Computed values

A freestanding 1.13 nm (11$\bar{2}$0) film of hexagonal MoP (P$\bar{6}$m2, hexagonal) (7-atomic-layer slab, ordered Cl adsorption on the top side at a coverage of 5.6 × 10¹⁴ atoms/cm², conduction along [0001] at 300 K) was studied in PBEsol + non-self-consistent spin-orbit coupling on rescaled r2SCAN geometries (remark: not checked against measurements; functionals differ widely on its moments; the adsorbed atoms are so close that they probably repel and overlap; run without spin, though it may be magnetic), where its ballistic conductance per unit width equals 7.81 G₀/nm, its ballistic Landauer conductance per cross-sectional area G/A equals 0.538 ×10¹⁵ S/m², its ratio of ballistic conductance per cross-sectional area to that of the bulk equals 0.710, its σ/σ$_{bulk}$ in the constant relaxation time approximation with τ = τ$_{bulk}$ equals 0.326 and its ballistic conductance normalised by that of the bare film for the same transport direction equals 1.24.

Within r2SCAN+rVV10 on r2SCAN geometries, an extra Ir atom in borosilicate glass with four B to 15 Si (charge +2, Fermi level at mid-gap, mean over cells' lowest sites) (remark: not checked against measurements; the glass is a bond-switching model) is found to have a heat of solution relative to bulk Ir of 7.92 eV and a solution energy with a gas-phase Ir atom as reference of 0.34 eV.

Within harmonic transition-state theory on rev-vdW-DF2, the reaction Ir(EtCp)(cod)* + O* → Ir(cyclo[CCH2CH2CHCHCH2CH2CH])(EtCp)* + OH* on Ir(211) (cod: 1,5-cyclooctadiene) (remark: this method missed its lab check on barriers; an adsorbate's ring lies on the surface, and has nearly left its metal; the barrier may be far too high, as the path may not begin at the reactant's lowest pose) is found to have a log₁₀(k$_{1}$/s⁻¹), forward step, per site with θ = 1 for each adsorbed reactant, T = 200 °C of 4.2, a log₁₀(k$_{1}$/s⁻¹), forward step, per site with θ = 1 for each adsorbed reactant, T = 300 °C of 5.7, a log₁₀(k$_{1}$/s⁻¹), forward step, per site with θ = 1 for each adsorbed reactant, T = 400 °C of 6.8 and a log10 of the reverse rate constant in s⁻¹ at 300 °C, per site at unit coverages of -6.4.

Within DFT-r2SCAN, diffusion of interstitial calcium in cubic Y$_{2}$O$_{3}$ (Ia$\bar{3}$, cubic) (path: the lowest for long-range travel, charge +2) (remark: a rival form or path lies close; it may have changed its form; not checked against measurements) is found to have a migration energy at +2% biaxial strain in the (001) plane for the most favorable orientation of 1.188 eV.

Within HSE06-D3(BJ)//r2SCAN+rVV10, the etch step (*Si)GeCl3 + Cl(g) → *Si• + GeCl4(g) (Cl• breaking the last Ge-Si back bond, from the Ge side; once the site has reacted with 2 Cl2) on Si$_{0.5}$Ge$_{0.5}$(100) 2×1 with a single Cl bonded to each dimer atom (1.22 nm² cell, Ge site starting with 2.17, 2.18 and 2.19 Å bonds to Cl and one 2.53 Å bond to Si) (remark: not checked against measurements; includes the strain of a crowded layer; one random arrangement of the alloy) is found to have a product desorption energy of 0.44 eV.

The ligand transfer F* + GeCl4 → Cl* + GeFCl3, which hands Cl to a top Al atom (originally bonded to 4 F and 2 O) on AlOF (amorphous) (surface area of 1.39 nm² per cell) was studied in ωB97M-V//r2SCAN+rVV10 (remark: not checked against measurements; one site of one small amorphous model; the starting site has a lower form), where its binding energy of the reactant on the surface before reaction (negative if bound) equals -0.56 eV, its energy of reaction between the separated reactants and the separated products equals 0.38 eV, its energy change from the separated reactants to the products as adsorbed, desorption not included equals -0.61 eV and its product desorption energy equals 0.99 eV.

4H-SiC (P63mc) with Zn on 2.78% of the C sites (1.3×10²¹ cm⁻³) (periodic array of neutral dopants, site beside 4 Si (hexagonal), at the undoped r2SCAN lattice, site symmetry 3m, no spin-orbit coupling) was studied in TASK on r2SCAN geometries (remark: not checked against measurements; another form is close in energy, and other methods may prefer it), where its calculated mean energy of the third-lowest minority-spin impurity band in the gap (above the valence band edge) equals 2.13 eV, its calculated bottom of the third-lowest minority-spin impurity band in the gap (above the valence band edge) equals 1.75 eV, its calculated top of the third-lowest minority-spin impurity band in the gap (above the valence band edge) equals 2.45 eV, its filling of the third-lowest minority-spin impurity band in the gap equals 9.0 %, its share on Zn of the third-lowest minority-spin impurity band in the gap equals 29 % and its share on Zn's neighbors of the third-lowest minority-spin impurity band in the gap equals 29 %.

A complex of a substitutional lithium impurity at the aluminum site and a substitutional oxygen impurity at the nitrogen site in 2H-AlN (charge +1, spin 1, about Cs symmetry, nucleus: N with 3 Al at 1.89 to 1.92 Å and 1 Li at 2.17 Å, with the most spin, mean of 2 alike) was studied in DFT-HSE06, where its integrated p spin density inside the atomic PAW sphere equals 0.486 electrons.

An O atom (neighbours In at 2.11 Å (which has 5 O), In at 2.13 Å (5 O), In at 2.32 Å (5 O), In at 2.33 Å (6 O)) in amorphous In-Zn oxide (In:Zn = 2:1) (defect-free, quenched sample 3, 1 eV broadening, energy scale calibrated to ZnO's measured peak) was studied in r2SCAN with a full core hole (remark: such values missed their lab check; a learned potential made the glass), where its O K-edge XANES onset energy at σ = 0.25 Mb equals 531.58 eV, its O K-edge XAS intensity-weighted average energy (IWAE, 528–548 eV) equals 538.06 eV and its O K-edge absorption peak energy (single peak) equals 533.3 eV.

Within DFT-PBEsol, layered hexagonal ZnO, held flat, with In substituted on 8.33% of cation sites and 4.17% of cation sites left vacant for charge compensation (relaxed lattice parameters and positions (zero stress), one Zn$_{42}$In$_{4}$O$_{48}$ SQS, no configurational averaging) (remark: not checked against measurements) is found to have a unit-cell dimension a of 3.437 Å and a c-axis length of 4.516 Å.

The recoil ejection of H from the surface of hydrogen-modified silicon (100) (starting surface: clean, p(2×2) asymmetric dimers, amount added: 3.4 atoms/nm²) (3.7 eV H recoil perpendicular to and away from the surface, outermost site, 1 H–Si surface bond, cell area 1.18 nm², 0 K, one run) was studied in r2SCAN molecular dynamics, where its potential energy gained by the system at time 2.14 fs equals 1.09 eV, its potential energy gained by the system at time 4.94 fs equals 2.46 eV, its potential energy gained by the system at time 9.13 fs equals 3.10 eV and its potential energy gained by the system at time 15.1 fs equals 3.36 eV.

Within DFT-r2SCAN, vacancy-mediated zirconium diffusion in cubic AlRu (Pm$\bar{3}$m, cubic) (begun from Zr on an Ru site and an Ru vacancy, lowest pair configuration with Zr relocated to an Al site) (remark: not checked against measurements; the host rearranges differently round the pair and the lone vacancy) is found to have a solute–vacancy binding energy (positive = attractive) of 0.42 eV.

Within r2SCAN+rVV10, an antiparallel bilayer of Sb2Te3 in AbCaB CbAcB stacking (sites lettered from the bottom, anions in capitals) (remark: not checked against measurements) is found to have an electrostatic potential step Δφ across the slab (vacuum above minus below) of 44.7 mV, an atom-averaged electrostatic potential of the upper layer minus that of the lower layer of 45.0 mV and a net number of electrons transferred per unit area from the lower layer to the upper layer of -1.65 ×10¹² cm⁻².

Within r2SCAN+rVV10, wurtzite AlN doped with 33.3% Y on the cation sites ((0001) film, 0% biaxial strain, Al$_{32}$Y$_{16}$N$_{48}$ SQS cell, homogeneous polarization switching via the h-BN-like structure) (remark: not checked against measurements) is found to have a ferroelectric switching barrier of 333.3 meV per formula unit and an energy of the polarization-reversed state with respect to the starting state, for a fixed dopant arrangement of 1.2 meV per formula unit.

a lone W ad-atom on Hf(0001) was studied in r2SCAN+rVV10 (remark: this method missed its lab check on barriers; functionals disagree on its spin; the slab's magnetism may be an artefact), where its E$_{d}$ (hopping, easiest direction) equals 0.091 eV.

Within rev-vdW-DF2, the reaction HfCpCl3* + SiH3* → HfCpCl2* + SiH3Cl* on Si-terminated HfSi(210) (axes b < c < a) (remark: this method puts whole depositions too far uphill) is found to have a reaction energy for separately adsorbed reactants and products of 0.11 eV.

Ca on La's site next to interstitial H in rhombohedral LaAlO3 (R-3c) (charge 0, C1 symmetry, local vibrational mode: the 2nd highest of 3, a bend or wag of H across its bond to O) was studied in DFT-r2SCAN, where its kinetic energy distribution (KED) fraction for the H atom in the defect equals 0.95, its fraction of the mode's kinetic energy on one O atom 0.99 Å from the defect H atom equals 0.02 and its polar angle θ of the displacement relative to c (defect H) equals 76 °.

the reaction 22/5 Ti5Si3(s) + Si2Cl6(g) → 19/5 Ti5Si4(s) + 3 TiCl2(s) was studied in RPBE//rev-vdW-DF2 (remark: not checked against measurements), where its ΔE$_{el}$ for the reaction equals -2.83 eV, its Gibbs reaction energy at 200 °C, all gases at 1 bar each equals -1.30 eV, its Gibbs reaction energy at 300 °C, all gases at 1 bar each equals -1.00 eV and its Gibbs reaction energy at 400 °C, all gases at 1 bar each equals -0.70 eV.

Within r2SCAN on r2SCAN+rVV10 geometries, one NH3 molecule in amorphous hydrogenated silicon-rich nitride (SiN:H) with 13 atomic percent hydrogen (simulation cell Si$_{52}$N$_{56}$H$_{16}$) (at one cell's bottleneck, in a ring of 10 Si and 6 N atoms, centred 1.33 Å from the nearest atom of the undisturbed glass, closest contact H to H 1.65 Å) (remark: not checked against measurements; the glass is a bond-switching model; for the intact gas, which may also react with the glass; a lower path may be missing) is found to have an overall permeation barrier along the optimal minimum-energy path (MEP) through the glass, referenced to the isolated gas species of 2.08 eV and a diffusion barrier (highest point on the lowest-barrier path through the glass, relative to the lowest-energy site) of 2.25 eV.

Within r2SCAN+rVV10//rev-vdW-DF2, the reaction 21/2 ZrSi2(s) + ZrCp2Cl2(g) → 11 ZrSi(s) + 10 SiC(s) + 1/2 ZrCl4(g) + 5 H2(g) (remark: this method missed its lab check, putting depositions too far uphill) is found to have a ΔE$_{el}$ for the reaction of -5.85 eV, a Gibbs reaction energy at 200 °C, all gases at 1 bar each of -8.72 eV, a Gibbs reaction energy at 300 °C, all gases at 1 bar each of -9.09 eV and a Gibbs reaction energy at 400 °C, all gases at 1 bar each of -9.45 eV.

Within r2SCAN+rVV10, the reaction O-H* + Fe(iPr-amd)2 → O-Fe(iPr-amd)* + HiPr-amd (first ligand exchange; iPr-amd = N,N'-diisopropylacetamidinato) on monoclinic HfO$_{2}$($\bar{1}$11) with hydroxyl coverages of 2.3 OH/nm² (terminal) and 2.3 OH/nm² (bridging) (A = 1.31 nm² per surface cell) is found to have a change in the pre-reaction adsorption energy on including ZPE of -0.01 eV and a zero-point energy correction to the reaction energy from the separated reactants to the separated products of 0.05 eV.

Al(CH3CH(CH2)CH3)3 adsorbed on Al/Sc-terminated Al3Sc(111) precovered with 2.5 CH3CH(CH2)CH3 per nm² (in-plane cell area 2.03 nm²) was studied in rev-vdW-DF2, where its d$_{min}$(Al_ads-Al_surf) equals 2.87 Å, its shortest Al–Sc bond length between adsorbate and surface equals 3.37 Å, its shortest H–Sc bond length between adsorbate and surface equals 2.17 Å, its longest Al-C bond length in the adsorbate equals 2.04 Å and its length of the longest C-C bond within the adsorbed species equals 1.55 Å.

Within DFT-r2SCAN, cubic W (Pm$\bar{3}$n, cubic) (A15 phase, under uniaxial tensile stress along [111]) is found to have a volume change at 15% tensile strain of 4.9 %, a volume change at 17.5% tensile strain of 5.4 %, a volume change at 20% tensile strain of 5.9 % and a volume change at 22.5% tensile strain of 6.4 %.

The F-F pair (F off-centre on a vacant Ru site) in Ru (P63/mmc) (96-site supercell, 2.22 Å apart, on lattice sites 2.65 Å apart, sharing no host neighbours, each F beside 2 Ru) was studied in PBEsol on rescaled r2SCAN geometries (remark: the same calculation in r2SCAN missed its lab check on indium's pairs in Cu and Ag; may include binding to the vacancy beside F), where its E$_{b}$ (positive if bound) equals 1.520 eV.

H at the Σ5 (310)[001] symmetric tilt grain boundary in fcc Al (interstitial dopant, areal concentration 0.99×10¹⁸ m⁻²) was studied in LAK + Landauer transport (remark: the same calculation in r2SCAN missed its lab check on pure metals' clean boundaries; may not be converged), where its change in specific resistance relative to the clean grain boundary equals 0.009 fΩ m², its areal resistance equals 0.359 fΩ m², its mean electron reflectance equals 33.6 % and its Landauer–Büttiker conductance per unit area equals 0.9352 ×10¹⁵ S/m².

Within r2SCAN+rVV10//rev-vdW-DF2, SiCl$_{4}$* → SiCl$_{3}$* + Cl* over Si-terminated C54-TiSi$_{2}$(111) in the presence of 10.3 Cl per nm² (in-plane cell area 1.36 nm²) (remark: the same calculation in rev-vdW-DF2 missed its lab check on clean surfaces' barriers; the layer has a lower arrangement that the search missed; the barrier may be too high, as the path starts above the reactants' lowest state; the surface itself rearranges; counts from the reactant's rearranged layer; the top may be too high, as its layer is in a higher form than the reactant's; may include a further rebuilding of the surface; the barrier may be too low, as DFT didn't follow the whole path) is found to have an E$_{TS}$ relative to the gas-phase reactant of 1.92 eV.

Within PBEsol on r2SCAN geometries, vacancy-mediated sodium diffusion in hexagonal AlTi$_{2}$C (P6$_{3}$/mmc, hexagonal) (on the Al sublattice, in a pair with one Al vacancy) (remark: the same calculation in r2SCAN missed its lab check; a structure wasn't relaxed in its final electronic state; diffusion in real samples may be far faster) is found to have an activation energy of diffusion with equilibrium vacancies, referenced to bulk Al of 3.73 eV.

Within PW6B95-D3(BJ)//ωB97X-D3(BJ), the gas-phase abstraction HfI4 + GeH3 → HfI3 + GeH3I (remark: the same calculation in ωB97M-V missed its lab check on transition metals' reaction enthalpies; strong spin-orbit coupling is left out) is found to have a reaction enthalpy ΔH$_{r}$ (298 K) of 69.5 kJ mol⁻¹.

Within r2SCAN on HSE06 geometries, a complex of a substitutional carbon impurity at the nitrogen site and an oxygen-on-nitrogen antisite defect in sinoite (Si$_{2}$N$_{2}$O) (charge +1, spin 1/2, about C1 symmetry, nucleus: O with 3 Si at 1.76 to 1.80 Å, part of the defect, 2.8 Å from the atom with the most spin) (remark: in a test radical the isotropic part was over 25% off the all-electron value) is found to have an a$_{iso}$(¹⁷O) of 2.26 MHz and a uniaxial hyperfine constant b of the oxygen-17 nucleus (A∥ = a + 2b) of 0.17 MHz.

A substitutional yttrium impurity at the germanium site in hexagonal GeO$_{2}$ (charge 0, spin 1/2, about C1 symmetry, nucleus: Ge with 4 O at 1.73 to 1.74 Å, 4.43 Å from the atom with the most spin) was studied in PBEsol on HSE06 geometries (remark: a lower, rearranged state exists; the isotropic part lacks core polarization), where its ⁷³Ge Fermi contact hyperfine interaction equals 1.24 MHz and its ⁷³Ge axial hyperfine parameter b (defined by A∥ = a + 2b) equals -0.02 MHz.

aqueous-phase scission of the silicon–oxygen bond in Si(OH)$_{2}$F-OSiH$_{3}$ (a molecular model for SiO$_{2}$) by the F⁻ ion (associative path, 1 extra explicit water, 1 M etchant) was studied in DLPNO-CCSD(T)/CBS//B3LYP-D4 plus ωB97M-V/SMD solvation (remark: this method missed its lab check; with so few waters the separated reactants lie too high, so the etchant seems too reactive), where its Gibbs free energy of the reactant complex relative to the separated reactants at 25 °C equals -23.5 kJ mol⁻¹, its free energy of the Si–F bond-forming transition state TS1 relative to the isolated reactants at 25 °C equals -5.9 kJ mol⁻¹, its G(adduct intermediate) − G(separated reactants) at 25 °C equals -42.6 kJ mol⁻¹, its ΔG‡ of the second TS (Si–O scission with H transfer, 25 °C) measured from the separated reactants equals 21.3 kJ mol⁻¹ and its ΔG(separated reactants → product complex) at 25 °C equals -30.8 kJ mol⁻¹.

Within LAK on r2SCAN geometries, an O atom (bonded to 1 In and 2 Ga; 3.44 Å from the defect) at an O vacancy holding one H (charge -1; as H on metal; the missing O was bonded to 2 In and 1 Ga; nearest metals In at 1.6 Å, Ga at 1.8 Å, In at 2.5 Å, Ga at 3.1 Å and Ga at 3.3 Å) in amorphous oxide of In and Ga in the atomic ratio 1:2 (remark: such values missed their lab check; a learned potential made the glass; metals trap two of the electrons, and in HSE06 such forms are almost never as stable as charge +1) is found to have a ¹⁷O quadrupolar coupling constant C_Q of 5.02 MHz.